[SevenNet-l3i5 (machine-learned potential)] monoclinic LaLuO8Ta2 (space group #3): polycrystalline shear modulus in the Voigt-Reuss-Hill approximation = 39.93 GPa, VRH-averaged elastic modulus E = 106.0 GPa, Poisson's ratio (Hill) = 0.327, longitudinal acoustic velocity (polycrystalline average) = 4.308 km s⁻¹, isotropic aggregate VS = 2.184 km s⁻¹, elastic Debye temperature θD = 307.7 K